Calculated properties

Within r2SCAN meta-GGA, SrPtGeSi (Cmcm) is found to have a mean Bader atomic volume of strontium of 18.1 Å^3, a mean Bader atomic volume of platinum of 25.9 Å^3, a mean Bader atomic volume of germanium of 25.8 Å^3 and a mean Bader atomic volume of silicon of 13.0 Å^3.
Within r2SCAN meta-GGA, Ir₂MoIn (P4/mmm) is found to have an ε_2^inter(3 eV) of 18 and an ε_2^inter(5 eV) of 11.
PdPt₇Ge₂Bi₂ (I4/mmm) was studied in r2SCAN meta-GGA, where its average Bader charge of Pd equals 0.19 e, its average Bader charge of Pt equals -0.44 e, its average Bader charge of Ge equals 0.75 e and its average Bader charge of Bi equals 0.70 e.
Within r2SCAN meta-GGA, Y₃Ni₈Sn (R3m) is found to have a magnetic moment per atom of 0.03 μB per atom.